Simulation summary

At the r2SCAN+rVV10 level, monoclinic Sr5SeS4 (C2/m) shows a shear modulus of 34.9 GPa, a Young's modulus of 85.7 GPa, a Poisson ratio of 0.23, a density of 3.85 g/cm³, a hydrostatic bulk modulus of 52.6 GPa and a universal anisotropy index of 0.60. According to r2SCAN meta-GGA, LiTb5Sn3 (P63/mcm) has a mean interband ε2 from 800 to 2500 nm of 20. At the r2SCAN meta-GGA level, hexagonal Gd2Ni12P7 (P-6) shows a bulk modulus of 183 GPa. According to r2SCAN meta-GGA, Sm3Ga (Pm-3m) has a reflectance (450 nm) of 53 %, a reflectance (550 nm) of 66 %, a reflectance (633 nm) of 66 % and a reflectance (650 nm) of 66 %. At the r2SCAN+rVV10 level, trigonal RbZnSbBr6 (P312) shows a formation energy of -1.04 eV/atom. At the r2SCAN meta-GGA level, Zr6PtO (P-1) shows a colour CIELAB (L*) of 79, a colour CIELAB (a*) of 0.00, a colour CIELAB (b*) of 2 and a colour CIELAB (C*) of 2. At the r2SCAN meta-GGA level, tetragonal Nb2Pt9Al (P4/mmm) shows a states at the Fermi level of 0.63 per eV per atom. At the r2SCAN+U level, cubic perovskite KNiF3 shows an elastic constant (C11) of 165 GPa, an elastic constant (C12) of 46.3 GPa and an elastic constant (C44) of 38.9 GPa.